| compound | space group | case | method | remark | result |
|---|---|---|---|---|---|
| ordered BeSn0.5Ge0.5As2 | I-4, No. 82 | - | mBEEF | doubtful | electron band mass 0.23 m_e |
| WRh | Pmma | -1.2% biaxial strain in the (010) plane | GGA-PBEsol | doubtful | energy difference ΔE with respect to the unstrained lattice 9.189 meV atom⁻¹ |
| intermetallic La4Cd3Ga | R-3m, No. 166 | - | r2SCAN+SOC | - | N(E) within ~0.2 eV of EF 1.228 states/eV per atom |
| Cu2GaBTe4 | I-4, No. 82 | ε_[100] = +1%, uniaxial | r²SCAN | doubtful | one-third of the trace of the high-frequency dielectric tensor 11.32; long-wavelength index of refraction (isotropic average) 3.365 |
| ZrTeSeCl2 | Cm, No. 8 | - | HSE06+D3(BJ) | - | calculated VBM–CBM gap 0.92 eV |
| 2H-tungsten(IV) selenide | - | under 1.5 GPa | r2SCAN+D3(BJ) | - | relative volume change -2.985 % |
| intermetallic Ba2Ag2In | Immm, No. 71 | - | HSE | - | mean atomic volume 32.4 A^3/atom |
| Mg2Y6Ga3Si (magnesium yttrium gallium silicide) | I4mm, No. 107 | biaxially strained by -2.4% in the (001) plane | GGA-PBEsol | - | mean atomic volume 22.9 A^3/atom |
| beryllium telluride | P4_2/mnm, No. 136 | ε_[110] = -1%, uniaxial | GGA-PBEsol | - | static dielectric constant 8.2 |
| Ba2ZnF6 (barium zinc fluoride) | P-3m1, No. 164 | - | GGA-PBEsol | - | lowest zone-center optical phonon frequency (negative if imaginary) -66.28 cm⁻¹; one-third of the trace of the high-frequency dielectric tensor 2.773; long-wavelength index of refraction (isotropic average) 1.665; optical anisotropy Δn (ne − no) -0.001 |
| Ag2SeI4 | I4/m | - | GGA-PBEsol | - | Hill-averaged shear modulus GH 7.72 GPa; E_VRH 19.15 GPa; c11 24.08 GPa; c12 1.18 GPa; c13 8.44 GPa |
| ScSbO3 | R3m, No. 160 | fixed InSbO3 cell | HSE | - | calculated smallest valence-to-conduction band gap at the same k-point 4.872 eV |